First-principles data

CdHg4Se3STe (C2221) was studied in hybrid DFT (HSE06) (remark: doubtful: it includes the strain energy of another functional's geometry), where its formation energy referenced to the I-4m2 phases of CdHg4Se4Te and CdHg4S4Te equals 6.104 meV per atom.